Computed values

3C-SiC (F-43m) with Al on 1.56% of the C sites (7.6×10²⁰ cm⁻³), periodic array of neutral dopants, at the undoped r2SCAN lattice, no spin-orbit coupling by TASK on r2SCAN geometries (remark: not checked against measurements) → theoretical mean energy of the second-lowest majority-spin impurity band in the gap (above the valence band edge) 1.23 eV, theoretical bottom of the second-lowest majority-spin impurity band in the gap (above the valence band edge) 1.10 eV, theoretical top of the second-lowest majority-spin impurity band in the gap (above the valence band edge) 1.37 eV, filling of the second-lowest majority-spin impurity band in the gap 100 %, share on Al of the second-lowest majority-spin impurity band in the gap 19 %, share on Al's neighbors of the second-lowest majority-spin impurity band in the gap 28 %